First-principles data

Calculations on Sr3NiIrO6 (R-3c) with DFT-r2SCAN yield an atomic volume of 13.4 Å^3/atom.